Simulation summary

PET-MAD-S 1.6 (machine-learned potential) gives Bi₂InTe₂Se₂Cl (space group Cm) (remark: doubtful: the cell and its end members may not have kept one structure) a ΔH_mix relative to Bi₂InSe₄Cl (C2/m) and Bi₂InTe₄Cl (C2/m) of 20.40 meV atom⁻¹.